Simulation summary

r²SCAN+rVV10 predicts that the reaction Ru(dmbd)(CO)3 → Ru(dmbd)(CO)2* + CO* (Ru(dmbd)(CO)3 = tricarbonyl(2,3-dimethylbutadiene)ruthenium) at a full inhibitor layer of butanethiol (bound by BuSH → C4H9S* + ½ H2; 6.1 per nm²), less one molecule per cell, on clean Cu(111) (A = 1.48 nm² per cell) (remark: not checked against measurements; the inhibitors move aside, over an unknown barrier) has a reaction energy (from the separated reactants to the adsorbed products) of 0.80 eV.
RPBE//rev-vdW-DF2 gives *(CH3)3CNH2 → *(CH3)3CNH + *H on Al3Ta(110) (Al-terminated) (remark: not checked against measurements) a reaction energy (each species adsorbed separately) of 0.04 eV.
r²SCAN+rVV10//rev-vdW-DF2 predicts that the formation of HCl* and H* from H2* and Cl* on the Si-terminated PtSi (011) facet in the b < a < c cell setting (remark: not checked against measurements) has a reaction energy (each species adsorbed separately) of 0.70 eV.
r²SCAN+rVV10//rev-vdW-DF2 predicts that SiBr2(CH3)2(ads) → SiBr(CH3)2(ads) + Br(ads) on the W(110) surface (remark: not checked against measurements) has a reaction energy (each species adsorbed separately) of 0.12 eV.
ωB97M-V//r²SCAN+rVV10 predicts that the reaction Cl* + H* → HCl(g) (recombinative desorption) with one atom from each of two neighbouring top atoms that aren't dimerised (SiH-Cl and SiH-H) on silicon monolayer on germanium (001)-(2×1), hydrogen-passivated away from the reaction site (A = 2.56 nm² per surface cell) (remark: not checked against measurements) has a reaction energy (to the separated products) of 1.13 eV, a reaction energy (to the adsorbed products, before desorption) of 0.98 eV and a desorption energy of the gaseous product of 0.15 eV.
rev-vdW-DF2 gives the decomposition IrCl(CO)* → Ir(CO)* + Cl* over Si-terminated IrSi(011), indexed with b < a < c (remark: this method puts whole depositions too far uphill) a reaction energy (each species adsorbed separately) of -0.33 eV.
r²SCAN+rVV10//rev-vdW-DF2 predicts that CF2CO(ads) → CFCO(ads) + F(ads) on the Ru(0001) surface (remark: not checked against measurements) has a reaction energy (each species adsorbed separately) of -0.80 eV.
rev-vdW-DF2 gives the reaction Al(Me-amd)(C2H5)2* → Al(C2H5)2* + Me-amd* on Al-terminated RuAl(100) (Me-amd: N,N'-dimethylacetamidinate) (remark: this method puts whole depositions too far uphill) a reaction energy (each species adsorbed separately) of 0.15 eV.
r²SCAN+rVV10//rev-vdW-DF2 predicts that CH_ad → Cad + H_ad on the (110) surface of Mo (remark: not checked against measurements) has a reaction energy (each species adsorbed separately) of -0.03 eV.
RPBE//rev-vdW-DF2 gives Me-amd ligand loss from IrO(Me-amd)* to give IrO* and Me-amd* on the (111) surface of iridium (Me-amd: N,N'-dimethylacetamidinate) (remark: this method puts whole depositions too far uphill) a reaction energy (each species adsorbed separately) of -0.65 eV.
optB88-vdW//rev-vdW-DF2 predicts that the reaction Ti(CH3CH(CH3)O)2(NH3)* → Ti(CH3CH(CH3)O)2* + NH3* on N/Ti-terminated TiN(100) (remark: this method puts whole depositions too far uphill) has a reaction energy (each species adsorbed separately) of -0.01 eV.
optB88-vdW//rev-vdW-DF2 gives CHNH2* → CHNH* + H* on the Si-terminated tetragonal MoSi2(112) surface (remark: not checked against measurements; the surface itself rearranges) a reaction energy (each species adsorbed separately) of -0.26 eV.
rev-vdW-DF2 gives the reaction CH2NHCHC* → CHNHCHC* + H* on Ni(111) (remark: not checked against measurements) a reaction energy (each species adsorbed separately) of -0.26 eV.
r²SCAN+rVV10//rev-vdW-DF2 predicts that the reaction Ni(CH3NC(CH3)NCH2)* → Ni* + CH3NC(CH3)NCH2* on Ni-terminated δ-Ni2Si(100) (axes b < a < c) (remark: this method puts whole depositions too far uphill) has a reaction energy (each species adsorbed separately) of 0.10 eV.
r²SCAN+rVV10//rev-vdW-DF2 gives dissociation of adsorbed AlH(CH3)2Cl into Al(CH3)2Cl* and H* on Al-terminated θ-CuAl2(001) (remark: this method puts whole depositions too far uphill; an adsorbate has partly split) a reaction energy (each species adsorbed separately) of 0.22 eV.
RPBE//rev-vdW-DF2 gives the elementary step *AlCl + *H → *Al + *HCl on the Al-terminated (110) surface of Al3Ti (remark: this method puts whole depositions too far uphill) a reaction energy (each species adsorbed separately) of 1.42 eV.
rev-vdW-DF2 predicts that the reaction cyclo[CH2CH2CHCHCH]* → CpH* + H* on Si-terminated CoSi2(111) (remark: not checked against measurements) has a reaction energy (each species adsorbed separately) of 0.14 eV.
HSE06-D3(BJ)//r²SCAN+rVV10 predicts that the reaction O-H* + MoO2Cl2 → O-MoO2Cl* + HCl at a full inhibitor layer of bis(dimethylamino)dimethylsilane (bound by SiMe2(NMe2)2 + H* → SiC4H12N* + C2H7N; 2.0 per nm²) on β-Si3N4(0001) with 6.0 × 10¹⁴ cm⁻² OH and 6.0 × 10¹⁴ cm⁻² NH (A = 1.50 nm² per cell) (remark: not checked against measurements; the slab has a lower form) has a reaction energy (from the separated reactants to the adsorbed products) of 0.22 eV and a reaction energy (from the separated reactants to the separated products) of 0.51 eV.
HSE06-D3(BJ)//r²SCAN+rVV10 predicts that the reaction O-H* + Ru(PhEt)(Et-chd) → O-Ru(Et-chd)(PhEt·H)* (Ru(PhEt)(Et-chd) = (1-ethyl-1,4-cyclohexadiene)(ethylbenzene)ruthenium) on amorphous SiO2 with 4.1 OH per nm² (1.45 nm² cell) (remark: not checked against measurements; one patch of a glass that a learned potential made; the slab has a lower form) has a reaction energy (from the separated reactants to the adsorbed products) of -0.90 eV.
optB88-vdW//rev-vdW-DF2 gives the reaction Co(Me-amd)* + H* → Co* + HMe-amd* on Co(0001) (HMe-amd: N,N'-dimethylacetamidine, Me-amd: N,N'-dimethylacetamidinate) (remark: this method puts whole depositions too far uphill) a reaction energy (each species adsorbed separately) of 0.46 eV.
r²SCAN+rVV10//rev-vdW-DF2 gives the reaction SiHF3* → SiHF2* + F* on Ru/Si-terminated CsCl-type RuSi(110) (remark: not checked against measurements; a pose with a barely broken bond is lower) a reaction energy (each species adsorbed separately) of -0.54 eV.
rev-vdW-DF2//r²SCAN+rVV10 predicts that the reaction O-H* + MoO2Cl2 → O-MoO2Cl* + HCl at a full inhibitor layer of butylamine (bound by BuNH2 + OH* → C4H10N* + H2O; 3.6 per nm²), less one molecule per cell, on amorphous Al2O3 with 7.2×10¹⁴ OH/cm² (A = 1.11 nm² per cell) (remark: not checked against measurements; one patch of a glass that a learned potential made; the slab has a lower form) has a reaction energy (from the separated reactants to the adsorbed products) of -0.90 eV.
RPBE//rev-vdW-DF2 predicts that BH2(ads) → BH(ads) + H(ads) on the Rh(211) surface (remark: not checked against measurements) has a reaction energy (each species adsorbed separately) of -0.35 eV.
rev-vdW-DF2 gives the reaction WCl2* + H* → WCl* + HCl* on Si-terminated tetragonal WSi2(112) (remark: this method puts whole depositions too far uphill) a reaction energy (each species adsorbed separately) of 1.46 eV.